CeEuAu2 (P21/m)
functional: r²SCAN
saturation magnetisation μ_0M_s: 0.92 T
P(E_F): 31 %

C24H24Cl2CuN8O10 (P-1)
functional: r2SCAN+rVV10
magnitude of the Cl quadrupole coupling constant: 1.68 MHz
frequency of the uppermost Cl NQR line: 0.848 MHz